First-principles data

manganous fluoride (#205) by r2SCAN+U+rVV10 => shear elastic modulus 39 GPa, modulus of elasticity 105 GPa; vs experiment: MnF2 (rutile, P42/mnm): shear modulus = 29.99 GPa (293 K, Hill average of single-crystal constants, pulse ultrasonic)
Ti2NbMo (Pmmm) by r2SCAN meta-GGA => shear elastic modulus 26 GPa, modulus of elasticity 73 GPa
GaSbSe (P3m1) by r2SCAN+D4 => shear elastic modulus 22 GPa, modulus of elasticity 57 GPa
RuIr3 (#194) by r2SCAN meta-GGA => shear elastic modulus 150 GPa, modulus of elasticity 397 GPa
Cu3MgGe4O12 (#51) by r2SCAN+U => shear elastic modulus 32 GPa, modulus of elasticity 80 GPa
Sc3Co3InGe2 (P-62m) by r2SCAN meta-GGA => shear elastic modulus 50 GPa, modulus of elasticity 130 GPa
RaMnFe4O8 (P31c) by r2SCAN+U => shear elastic modulus 55 GPa, modulus of elasticity 147 GPa
rock salt lanthanum monoxide by r2SCAN meta-GGA => shear elastic modulus 65.9 GPa, modulus of elasticity 170 GPa